First-principles data

the Ga_Al defect near the Al2O3-on-GaN(0001) interface (1.1 Å into the amorphous Al2O3 from interface 2, the N face, (000-1), of GaN against Al2O3, at a site bonded to 1 N + 4 O) was studied in HISS (remark: one site in one model; shallow levels aren't counted), where its q(E_F = E_VBM), GaN equals 1 e and its q(E_F = E_CBM), GaN equals 0.00 e.

an N dangling bond (backed by two Si and one Ga) with O in place of the N near the interface of Si3N4 on the polar faces of GaN (1.4 Å into the amorphous Si3N4 from interface 1, the Ga face, (0001), of GaN against Si3N4) was studied in r2SCAN (remark: one site in one model; shallow levels aren't counted; the defect moves or rebonds away from this site; the carrier is trapped on other atoms nearby), where its q(E_F = E_VBM), GaN equals 1 e and its q(E_F = E_CBM), GaN equals 0.00 e.